According to WC, Fe₃Ru₃La₂Si₄ [#10] (-1.5% uniaxial strain parallel to [010]) has a DOS within ~0.4 eV of EF of 0.835 states/eV per atom, a spin polarisation in the vicinity of the Fermi level of -41.35 % and a largest single-site spin moment (m_max) of 1.330 μB.
At the rev-vdW-DF2 level, NbMo3S8 [P-6m2] shows a DOS within ~0.4 eV of EF of 0.204 states/eV per atom.
At the DFT (r2SCAN) level, Sn₄S₃Se₄Te [#156] (fixed W₄S₃Se₄Te cell) shows a DOS within ~0.4 eV of EF of 0.427 states/eV per atom.
At the DFT-PBE level, CoRu [#156] shows a DOS within ~0.4 eV of EF of 1.134 states/eV per atom, a spin polarisation in the vicinity of the Fermi level of -4.06 % and a largest single-site spin moment (m_max) of 1.435 μB.
According to DFT-PBEsol, Ti₃Hf₅N₈ [#12] (under +1.8% shear between [010] and [001]) has a DOS within ~0.4 eV of EF of 0.361 states/eV per atom, a ΔE vs. the undeformed cell of 1.843 meV per atom and a shear stress component of 3.136 GPa.
At the DFT-PBEsol level, Mo₃Ti₂HfN₆ [#156] (biaxial ε∥ = +0.8%, (0001) plane) shows a DOS within ~0.4 eV of EF of 0.405 states/eV per atom, a ΔE vs. the undeformed cell of 2.249 meV per atom and a half-trace of the in-plane stress tensor (compression negative) of 4.597 GPa.
According to DFT (r2SCAN), AgPd6AuSn4 [P-3m1] (at 1.5 GPa) (remark: doubtful) has a DOS within ~0.4 eV of EF of 0.314 states/eV per atom.
At the DFT-PBEsol level, In₄Pt₄Eu₃ [#217] (fixed Eu₃Ni₄In₄ cell) shows a DOS within ~0.4 eV of EF of 1.201 states/eV per atom, a spin polarisation in the vicinity of the Fermi level of 70.23 % and a largest single-site spin moment (m_max) of 6.557 μB.